Relaxed structures from a DFT study of S on P's site at the P core of the Lomer edge dislocation in InP (F-43m)

They can include metastable forms and reference structures, such as a clean host or a free molecule. Learned potentials proposed many of the starting structures, and made any amorphous part.

The defect in the dipole's cell (In280P279S, charge -1), relaxed in r2SCAN:
560
Lattice="20.6708 -20.9767 -2.0937 20.6722 20.9767 2.0832 0 0 16.707" pbc="T T T"
In 20.707 -18.759 -0.006
P 22.864 -17.257 -0.007
P 18.741 -17.195 -0.005
In 21.27 -12.768 -0.006
In 25.4 -12.806 -0.008
In 17.211 -12.644 -0.006
In 13.136 -12.445 -0.003
P 27.555 -11.355 -0.009
P 23.354 -11.258 -0.007
P 19.287 -11.198 -0.006
P 11.025 -11.093 -0.002
P 15.236 -11.092 -0.003
In 8.953 -6.915 -0.002
In 13.098 -6.914 -0.003
In 17.198 -6.82 0
In 21.206 -6.738 -0.006
In 25.37 -6.735 -0.007
In 29.605 -6.667 -0.012
In 33.803 -6.662 -0.009
P 11.025 -5.535 -0.003
P 6.935 -5.433 -0.001
P 15.116 -5.429 -0.003
P 19.137 -5.21 0.002
P 23.24 -5.221 -0.009
P 27.43 -5.184 -0.015
P 35.971 -5.175 -0.009
P 31.702 -5.077 -0.01
In 9.65 -1.226 -0.003
In 12.388 -1.225 -0.004
In 1.57 -0.762 -0.001
In 5.724 -0.846 -0.002
In 16.306 -0.843 -0.008
In 20.452 -0.757 -0.018
In 24.699 -0.721 -0.017
In 28.971 -0.653 -0.011
In 38.704 -0.73 -0.011
In 34.443 -0.648 -0.009
P 25.057 -2.233 2.047
In 21.97 2.278 2.013
P 20.237 -20.203 2.082
In 23.128 -15.783 2.081
In 19.013 -15.734 2.083
P 25.283 -14.313 2.08
P 21.12 -14.241 2.082
P 17.121 -14.077 2.082
In 19.301 -9.753 2.082
In 23.373 -9.757 2.082
In 27.558 -9.806 2.079
In 11.026 -9.688 2.086
In 15.224 -9.688 2.085
P 8.925 -8.322 2.087
P 13.126 -8.32 2.085
P 25.46 -8.256 2.08
P 17.279 -8.247 2.085
P 21.319 -8.217 2.081
P 29.625 -8.221 2.079
In 11.027 -4.126 2.086
In 7.065 -4.014 2.087
In 14.985 -4.013 2.085
In 18.908 -3.745 2.09
In 23.015 -3.749 2.085
In 27.31 -3.68 2.074
In 36.127 -3.658 2.079
In 31.717 -3.521 2.079
P 9.076 -2.578 2.087
P 12.977 -2.574 2.085
P 5.257 -2.279 2.087
P 16.792 -2.27 2.084
P 20.898 -2.185 2.087
P 38.348 -2.202 2.078
P 29.382 -2.113 2.076
P 34.037 -2.106 2.081
In 8.502 2.006 2.086
In 13.525 2.008 2.084
In 4.215 2.183 2.087
In 17.803 2.188 2.071
In 26.091 2.254 2.068
In 37.301 2.26 2.078
In 29.919 2.758 2.079
In 33.474 2.757 2.076
P 11.02 3.205 2.086
P 6.461 3.612 2.087
P 15.571 3.614 2.084
P 19.819 3.734 2.088
P 23.971 3.771 2.102
P 27.806 4.07 2.084
P 35.581 4.075 2.078
P 31.695 4.473 2.08
In 8.947 8.006 2.085
In 13.099 8.008 2.085
In 17.315 8.18 2.083
In 21.446 8.22 2.08
In 25.51 8.335 2.083
In 29.589 8.53 2.082
P 11.024 9.599 2.085
P 15.161 9.624 2.085
P 19.363 9.722 2.083
P 23.435 9.779 2.083
P 27.487 9.88 2.082
In 25.528 14.148 2.082
In 17.355 14.246 2.084
In 21.513 14.24 2.083
P 19.479 15.755 2.084
P 23.591 15.75 2.083
In 20.707 -18.759 4.171
P 22.864 -17.257 4.17
P 18.741 -17.195 4.172
In 21.271 -12.768 4.171
In 25.401 -12.806 4.169
In 17.211 -12.644 4.171
In 13.136 -12.445 4.173
P 27.556 -11.355 4.168
P 23.354 -11.258 4.17
P 19.287 -11.199 4.171
P 11.026 -11.093 4.174
P 15.237 -11.093 4.172
In 8.954 -6.915 4.175
In 13.098 -6.914 4.173
In 17.197 -6.824 4.172
In 21.206 -6.743 4.171
In 25.377 -6.74 4.169
In 29.609 -6.668 4.168
In 33.805 -6.663 4.169
P 11.026 -5.535 4.174
P 6.936 -5.433 4.175
P 15.117 -5.43 4.173
P 19.137 -5.216 4.172
P 23.245 -5.228 4.17
P 27.434 -5.183 4.17
P 35.972 -5.175 4.167
P 31.705 -5.077 4.169
In 9.655 -1.224 4.174
In 12.395 -1.224 4.174
In 24.872 -0.851 4.171
In 1.571 -0.762 4.176
In 5.725 -0.846 4.175
In 16.316 -0.844 4.173
In 20.425 -0.767 4.171
In 28.999 -0.658 4.169
In 38.705 -0.73 4.166
In 34.446 -0.647 4.169
P 7.937 0.615 4.175
P 14.112 0.621 4.173
P 3.758 0.74 4.176
P 18.287 0.759 4.172
S 22.468 0.806 4.173
P 36.704 0.845 4.167
P 26.707 0.863 4.17
P 30.587 1.385 4.171
P 32.819 1.378 4.167
In 11.02 4.802 4.174
In 6.656 5.103 4.175
In 15.381 5.108 4.173
In 19.579 5.221 4.173
In 23.698 5.263 4.172
In 27.7 5.506 4.172
In 35.695 5.507 4.166
In 31.699 5.825 4.169
P 8.922 6.439 4.174
P 13.12 6.441 4.174
P 17.424 6.671 4.174
P 21.593 6.746 4.172
P 25.601 6.899 4.172
P 29.592 7.136 4.17
P 33.802 7.139 4.168
In 11.029 11.163 4.173
In 15.167 11.175 4.174
In 19.348 11.226 4.172
In 23.42 11.228 4.172
In 27.5 11.285 4.171
P 17.262 12.723 4.173
P 25.447 12.725 4.171
P 13.101 12.758 4.174
P 21.403 12.76 4.172
In 19.703 17.243 4.172
In 23.819 17.215 4.171
P 21.839 18.761 4.171
P 23.97 3.77 6.241
P 20.236 -20.203 6.259
In 23.128 -15.783 6.258
In 19.013 -15.734 6.26
P 25.283 -14.313 6.258
P 21.12 -14.241 6.26
P 17.121 -14.076 6.26
In 19.301 -9.753 6.259
In 23.373 -9.757 6.259
In 27.558 -9.806 6.257
In 11.026 -9.689 6.262
In 15.224 -9.688 6.261
P 8.925 -8.322 6.263
P 13.126 -8.32 6.261
P 25.46 -8.256 6.259
P 17.279 -8.247 6.259
P 21.319 -8.217 6.26
P 29.625 -8.22 6.259
In 11.026 -4.127 6.263
In 7.065 -4.014 6.263
In 14.985 -4.013 6.261
In 18.908 -3.745 6.254
In 23.015 -3.749 6.255
In 27.31 -3.681 6.266
In 36.127 -3.658 6.256
In 31.717 -3.521 6.259
P 9.076 -2.578 6.261
P 12.976 -2.574 6.263
P 5.257 -2.279 6.264
P 16.792 -2.271 6.262
P 20.898 -2.185 6.254
P 25.057 -2.233 6.296
P 38.348 -2.202 6.255
P 29.382 -2.113 6.26
P 34.037 -2.106 6.257
In 8.503 2.006 6.263
In 13.525 2.008 6.263
In 4.215 2.184 6.264
In 17.802 2.188 6.273
In 21.968 2.278 6.331
In 26.09 2.254 6.273
In 37.301 2.26 6.256
In 29.92 2.757 6.264
In 33.475 2.757 6.256
P 11.021 3.205 6.262
P 6.462 3.612 6.263
P 15.571 3.615 6.262
P 19.818 3.735 6.259
P 27.806 4.069 6.259
P 35.582 4.075 6.255
P 31.695 4.473 6.258
In 8.947 8.006 6.262
In 13.1 8.009 6.263
In 17.315 8.179 6.264
In 21.446 8.219 6.264
In 25.51 8.335 6.261
In 29.589 8.53 6.258
P 11.024 9.599 6.262
P 15.161 9.624 6.263
P 19.363 9.722 6.261
P 23.435 9.778 6.261
P 27.488 9.88 6.259
In 25.528 14.148 6.259
In 17.356 14.245 6.262
In 21.514 14.24 6.261
P 19.48 15.755 6.261
P 23.592 15.75 6.26
In 20.707 -18.759 8.348
P 22.864 -17.256 8.347
P 18.741 -17.195 8.349
In 21.271 -12.768 8.348
In 25.4 -12.806 8.346
In 17.212 -12.644 8.348
P 27.556 -11.355 8.346
P 23.354 -11.257 8.348
P 19.287 -11.198 8.348
P 15.237 -11.092 8.349
In 13.097 -6.914 8.35
In 17.198 -6.82 8.344
In 21.206 -6.738 8.348
In 25.37 -6.735 8.346
In 29.606 -6.667 8.349
In 33.803 -6.662 8.347
P 15.116 -5.43 8.349
P 19.137 -5.21 8.342
P 23.24 -5.221 8.348
P 35.971 -5.175 8.344
P 31.702 -5.077 8.347
In 28.971 -0.653 8.348
In 38.704 -0.73 8.343
In 34.443 -0.648 8.346
P 22.47 0.767 8.342
P 36.703 0.845 8.345
P 30.582 1.378 8.35
P 32.816 1.376 8.343
In 23.701 5.241 8.346
In 27.701 5.505 8.348
In 35.695 5.507 8.344
In 31.699 5.826 8.346
P 21.597 6.735 8.347
P 25.597 6.891 8.343
P 29.592 7.136 8.346
P 33.803 7.14 8.345
In 23.421 11.227 8.35
In 27.501 11.285 8.348
P 25.447 12.724 8.348
P 21.403 12.759 8.349
In 19.703 17.243 8.349
In 23.819 17.215 8.348
P 21.839 18.76 8.348
In 13.136 -12.445 8.35
P 11.025 -11.093 8.35
In 8.952 -6.916 8.352
P 11.025 -5.535 8.351
P 6.935 -5.433 8.352
P 27.43 -5.184 8.356
In 9.65 -1.226 8.351
In 12.388 -1.225 8.352
In 1.571 -0.762 8.353
In 5.724 -0.846 8.352
In 16.306 -0.843 8.353
In 20.453 -0.757 8.361
In 24.698 -0.72 8.36
P 7.935 0.616 8.351
P 14.102 0.621 8.351
P 3.757 0.74 8.353
P 18.276 0.745 8.353
P 26.697 0.844 8.352
In 11.021 4.802 8.351
In 6.656 5.104 8.352
In 15.382 5.108 8.353
In 19.581 5.208 8.364
P 8.922 6.439 8.351
P 13.12 6.441 8.351
P 17.428 6.667 8.351
In 11.029 11.163 8.352
In 15.167 11.175 8.352
In 19.348 11.225 8.351
P 17.262 12.723 8.35
P 13.101 12.758 8.352
P 20.236 -20.203 10.436
In 23.127 -15.783 10.435
In 19.013 -15.733 10.437
P 25.282 -14.313 10.434
P 21.12 -14.24 10.437
P 17.121 -14.076 10.436
In 19.3 -9.751 10.436
In 23.372 -9.755 10.435
In 27.555 -9.804 10.434
In 11.025 -9.69 10.439
In 15.225 -9.687 10.436
P 8.922 -8.325 10.439
P 13.125 -8.321 10.438
P 25.458 -8.254 10.435
P 17.279 -8.244 10.433
P 21.318 -8.215 10.436
P 29.623 -8.221 10.437
In 11.023 -4.127 10.439
In 7.063 -4.015 10.44
In 14.98 -4.014 10.439
In 18.895 -3.759 10.438
In 23.017 -3.733 10.436
In 27.279 -3.656 10.437
In 36.124 -3.658 10.432
In 31.707 -3.517 10.434
P 9.073 -2.578 10.439
P 12.972 -2.576 10.44
P 5.255 -2.279 10.44
P 16.787 -2.274 10.438
P 20.878 -2.212 10.438
P 25.045 -2.202 10.438
P 38.345 -2.202 10.431
P 29.372 -2.11 10.435
P 34.032 -2.107 10.434
In 8.504 2.007 10.44
In 13.528 2.011 10.44
In 4.215 2.184 10.441
In 17.817 2.191 10.442
In 22.004 2.227 10.442
In 26.093 2.262 10.441
In 37.301 2.26 10.433
In 29.921 2.758 10.438
In 33.475 2.756 10.432
P 11.02 3.206 10.439
P 6.461 3.612 10.44
P 15.576 3.613 10.439
P 19.845 3.721 10.44
P 23.976 3.78 10.434
P 27.812 4.073 10.437
P 35.582 4.074 10.432
P 31.698 4.473 10.434
In 8.947 8.006 10.44
In 13.1 8.009 10.44
In 17.316 8.176 10.441
In 21.449 8.212 10.438
In 25.508 8.327 10.435
In 29.589 8.529 10.434
P 11.024 9.599 10.44
P 15.162 9.622 10.44
P 19.365 9.718 10.437
P 23.435 9.775 10.436
P 27.485 9.875 10.434
In 25.528 14.147 10.436
In 17.355 14.245 10.439
In 21.513 14.239 10.438
P 23.591 15.75 10.436
P 19.48 15.754 10.438
In 20.707 -18.759 12.524
P 22.864 -17.257 12.523
P 18.741 -17.195 12.525
In 21.27 -12.767 12.524
In 25.399 -12.806 12.523
In 17.211 -12.643 12.524
In 13.138 -12.443 12.527
P 27.554 -11.355 12.522
P 23.353 -11.257 12.524
P 19.286 -11.197 12.524
P 11.026 -11.092 12.528
P 15.238 -11.089 12.526
In 8.951 -6.917 12.527
In 13.095 -6.915 12.527
In 17.192 -6.829 12.526
In 21.206 -6.736 12.524
In 25.369 -6.732 12.523
In 29.599 -6.66 12.522
In 33.801 -6.661 12.522
P 11.023 -5.536 12.527
P 6.934 -5.434 12.528
P 15.114 -5.432 12.526
P 19.129 -5.222 12.526
P 23.241 -5.219 12.524
P 27.424 -5.174 12.524
P 35.97 -5.175 12.52
P 31.7 -5.075 12.522
In 9.65 -1.225 12.528
In 12.388 -1.224 12.527
In 1.57 -0.762 12.53
In 5.723 -0.846 12.529
In 16.309 -0.842 12.526
In 20.466 -0.755 12.525
In 24.689 -0.727 12.525
In 38.704 -0.73 12.52
In 28.964 -0.648 12.522
In 34.441 -0.648 12.522
P 7.935 0.616 12.528
P 14.103 0.62 12.527
P 3.757 0.74 12.53
P 18.28 0.742 12.525
P 22.477 0.774 12.526
P 26.692 0.842 12.524
P 36.702 0.844 12.521
P 30.583 1.378 12.525
P 32.816 1.376 12.52
In 11.02 4.802 12.528
In 6.656 5.104 12.528
In 15.384 5.108 12.526
In 19.586 5.201 12.527
In 23.704 5.246 12.525
In 27.702 5.508 12.525
In 35.695 5.507 12.52
In 31.701 5.826 12.523
P 8.922 6.439 12.528
P 13.121 6.441 12.527
P 17.432 6.664 12.527
P 21.598 6.736 12.525
P 25.6 6.895 12.526
P 29.594 7.138 12.523
P 33.804 7.141 12.522
In 11.027 11.163 12.529
In 15.167 11.174 12.528
In 19.349 11.223 12.526
In 23.421 11.223 12.526
In 27.498 11.28 12.524
P 17.263 12.721 12.527
P 25.447 12.722 12.524
P 13.1 12.757 12.528
P 21.403 12.757 12.526
In 19.701 17.243 12.526
In 23.818 17.215 12.524
P 21.838 18.76 12.525
P 20.236 -20.203 14.612
In 23.127 -15.783 14.611
In 19.013 -15.733 14.613
P 25.282 -14.313 14.611
P 21.12 -14.24 14.613
P 17.121 -14.076 14.613
In 19.3 -9.751 14.613
In 23.372 -9.755 14.612
In 27.555 -9.804 14.61
In 11.025 -9.689 14.617
In 15.225 -9.687 14.617
P 8.924 -8.322 14.617
P 13.126 -8.32 14.616
P 25.458 -8.254 14.611
P 17.279 -8.244 14.618
P 21.318 -8.215 14.612
P 29.623 -8.22 14.607
In 11.023 -4.127 14.615
In 7.063 -4.015 14.617
In 14.98 -4.014 14.614
In 18.895 -3.759 14.613
In 23.017 -3.733 14.611
In 27.28 -3.656 14.61
In 36.124 -3.658 14.609
In 31.707 -3.517 14.61
P 9.073 -2.578 14.616
P 12.972 -2.576 14.615
P 5.255 -2.279 14.617
P 16.787 -2.274 14.614
P 20.878 -2.212 14.612
P 25.045 -2.202 14.612
P 38.345 -2.202 14.608
P 29.372 -2.11 14.608
P 34.032 -2.107 14.611
In 8.503 2.007 14.616
In 13.528 2.011 14.614
In 4.215 2.184 14.618
In 17.817 2.191 14.608
In 22.004 2.227 14.61
In 26.093 2.261 14.607
In 37.301 2.26 14.609
In 29.922 2.757 14.612
In 33.476 2.756 14.608
P 11.02 3.206 14.616
P 6.461 3.611 14.617
P 15.576 3.613 14.614
P 19.845 3.721 14.614
P 23.976 3.78 14.615
P 27.812 4.073 14.613
P 35.582 4.074 14.608
P 31.698 4.473 14.611
In 8.946 8.006 14.616
In 13.1 8.008 14.615
In 17.316 8.176 14.614
In 21.449 8.213 14.613
In 25.508 8.327 14.617
In 29.589 8.53 14.612
P 11.024 9.598 14.616
P 15.162 9.622 14.616
P 19.365 9.718 14.615
P 23.435 9.775 14.615
P 27.485 9.876 14.614
In 25.527 14.146 14.612
In 17.354 14.245 14.614
In 21.513 14.239 14.613
P 23.59 15.749 14.613
P 19.479 15.754 14.614
P 7.935 0.616 16.704
P 14.102 0.621 16.703
P 3.757 0.74 16.706
P 18.275 0.744 16.697
P 22.47 0.767 16.709
P 26.697 0.844 16.695
P 36.703 0.845 16.697
P 30.583 1.378 16.7
P 32.816 1.375 16.696
In 11.021 4.801 16.704
In 6.656 5.104 16.705
In 15.382 5.107 16.7
In 19.581 5.208 16.691
In 23.701 5.241 16.703
In 27.702 5.505 16.701
In 35.695 5.508 16.696
In 31.7 5.827 16.698
P 8.922 6.439 16.704
P 13.12 6.44 16.704
P 17.428 6.667 16.704
P 21.597 6.735 16.704
P 25.597 6.891 16.708
P 29.592 7.137 16.701
P 33.803 7.141 16.698
In 11.027 11.164 16.703
In 15.167 11.175 16.703
In 19.347 11.225 16.701
In 23.42 11.227 16.701
In 27.5 11.284 16.7
P 17.262 12.723 16.703
P 25.447 12.724 16.701
P 13.1 12.758 16.704
P 21.402 12.759 16.702
In 19.701 17.242 16.702
In 23.818 17.214 16.701
P 21.838 18.76 16.702
